Simulation summary

crystal  system  method  remark  quadrupole coupling C_Q of ¹⁷O [MHz]
low-density amorphous InGaZnO4 (5.24 g/cm³)  O atom (bonded to 2 Ga and 1 Zn; 3.34 Å from the defect) at an O vacancy (charge 0; the missing O was bonded to 2 Ga and 1 Zn; nearest metals Ga at 1.4 Å, Ga at 1.6 Å, Zn at 2.2 Å, Ga at 3.3 Å and In at 3.3 Å)  LAK on r²SCAN geometries  such values missed their lab check; a learned potential made the glass  3.65